DFT results

We ran r2SCAN+rVV10 on a shorted capacitor of polar (Pca21) Hf0.5Zr0.5O2 (111) between Ru(0001) electrodes (6 cation planes thick, ordered alloy, hcp Ru strained to fit the film, abrupt single-domain model, polarization counted from cubic fluorite, polarized from bottom to top, with one O vacancy just under cation plane 3 from the bottom (by its place in the cubic fluorite), on a site that is fourfold in the bulk, one per 45 Å², neutral cell, planes counted from the interface that the polarization points away from) (remark: not checked against measurements) and found that its average atoms-in-molecules (AIM) charge per cation in cation layer 1 is 2.57 e, its average atoms-in-molecules (AIM) charge per cation in cation layer 2 is 2.54 e, its average atoms-in-molecules (AIM) charge per cation in cation layer 3 is 2.51 e, its average atoms-in-molecules (AIM) charge per cation in cation layer 4 is 2.67 e, its average atoms-in-molecules (AIM) charge per cation in cation layer 5 is 2.67 e and its average atoms-in-molecules (AIM) charge per cation in cation layer 6 is 2.51 e.